Simulation summary

With PBE, we obtain for a surface of HS–Si(O)–O–Si–NH2 dimer units strained to ε = +0.5% a strain and crowding energy of 0.50 eV per dimer and an ionisation energy of 4.60 eV.

With PBE, we obtain for the +1.5% strained F-Si(O)(O)-S-Si-OH dimer a strain and crowding energy of 0.51 eV per dimer and an ionisation energy of 5.16 eV.

With PBE, we obtain for the Si–O–Si dimer capped by NC– on the left and –OH on the right under −1% applied strain a strain and crowding energy of 0.11 eV per dimer and an ionisation energy of 6.55 eV.

With PBE, we obtain for a surface of H–Si–NH–Si(O)(O)–PH2 dimers strained by −1% a strain and crowding energy of 0.79 eV per dimer and an ionisation energy of 4.19 eV.